DFT results

We ran DFT-PBEsol on a neutral Al-on-Sb antisite in In3AlAs3Sb [R3m] (32-atom cell) and found that its avg. 1NN radial relaxation around the defect (+ outward, − inward) is -0.105 Å and its maximum change in position of a host atom is 0.191 Å.

We ran DFT-PBE on a neutral Ge-site vacancy (VGe) (site 5 of 11) in Ge11 Si1 [No. 156] (48-atom cell) and found that its avg. 1NN radial relaxation around the defect (+ outward, − inward) is -0.284 Å and its maximum change in position of a host atom is 0.337 Å.

When a neutral Si-on-Te antisite in ZrSiTe [P4/nmm] (24-atom cell) is calculated with DFT-PBEsol, the avg. 1NN radial relaxation around the defect (+ outward, − inward) is -0.038 Å and the maximum change in position of a host atom is 0.077 Å.

When a neutral Ti-site vacancy (VTi) in A15 Ti3Ir (32-atom cell) is calculated with DFT-r2SCAN, the avg. 1NN radial relaxation around the defect (+ outward, − inward) is -0.026 Å and the maximum change in position of a host atom is 0.417 Å.

We ran DFT-PBEsol on neutral antisite Zn on the Cd sublattice (ZnCd) (site 1 of 3) in Be2 Cd3 Te6 Zn1 [No. 1] (36-atom cell) and found that its avg. 1NN radial relaxation around the defect (+ outward, − inward) is -0.136 Å and its maximum change in position of a host atom is 0.151 Å.

When neutral antisite Ti on the Hf sublattice (TiHf) in C4 Hf2 Ti1 W1 [No. 12] (32-atom cell) is calculated with DFT-PBE, the avg. 1NN radial relaxation around the defect (+ outward, − inward) is -0.045 Å and the maximum change in position of a host atom is 0.047 Å.

When a neutral Mn-on-Al antisite in Heusler MnFe2Al [Fm-3m] (32-atom cell) is calculated with DFT-PBE, the avg. 1NN radial relaxation around the defect (+ outward, − inward) is -0.046 Å and the maximum change in position of a host atom is 0.046 Å.

We ran DFT-PBE on a neutral S-site vacancy (VS) in S1 Se1 Zn2 [No. 115] (32-atom cell) and found that its avg. 1NN radial relaxation around the defect (+ outward, − inward) is -0.039 Å and its maximum change in position of a host atom is 0.652 Å.

When a neutral C-site vacancy (VC) in C1 Si7 [No. 215] (32-atom cell) is calculated with DFT-PBE, the avg. 1NN radial relaxation around the defect (+ outward, − inward) is 0.133 Å and the maximum change in position of a host atom is 0.133 Å.

We ran rev-vdW-DF2 on neutral antisite Mo on the Ti sublattice (MoTi) in Mo1 Se1 Te3 Ti1 [No. 156] (24-atom cell) and found that its avg. 1NN radial relaxation around the defect (+ outward, − inward) is -0.009 Å and its maximum change in position of a host atom is 0.026 Å.

We ran DFT-r2SCAN on a neutral Si-site vacancy (VSi) (next to 1 Ge and 3 Sn) in Ge1 Si1 Sn2 [No. 156] (32-atom cell) and found that its avg. 1NN radial relaxation around the defect (+ outward, − inward) is -0.291 Å and its maximum change in position of a host atom is 0.621 Å.

We ran DFT-PBEsol on a neutral Co-site vacancy (VCo) in cobalt monoaluminide [No. 166] (32-atom cell) and found that its avg. 1NN radial relaxation around the defect (+ outward, − inward) is 0.033 Å and its maximum change in position of a host atom is 0.099 Å.

We ran DFT-PBE on a neutral Al-site vacancy (VAl) (site 1 of 2) in Al3 Ga1 O6 [No. 148] (40-atom cell) and found that its avg. 1NN radial relaxation around the defect (+ outward, − inward) is 0.121 Å and its maximum change in position of a host atom is 0.316 Å.

We ran DFT-PBEsol on neutral antisite Pb on the Se sublattice (PbSe) in Pb2 S1 Se1 [No. 166] (28-atom cell) and found that its avg. 1NN radial relaxation around the defect (+ outward, − inward) is 0.061 Å and its maximum change in position of a host atom is 0.108 Å.

When a neutral Zr-site vacancy (VZr) in Ce2 S6 Zr1 [No. 164] (36-atom cell) is calculated with DFT-PBEsol, the avg. 1NN radial relaxation around the defect (+ outward, − inward) is 0.191 Å and the maximum change in position of a host atom is 0.681 Å.

When a neutral O-site vacancy (VO) (next to 3 Be and 1 Zn) in Be1 O2 Zn1 [No. 156] (36-atom cell) is calculated with DFT-PBE, the avg. 1NN radial relaxation around the defect (+ outward, − inward) is 0.107 Å and the maximum change in position of a host atom is 0.403 Å.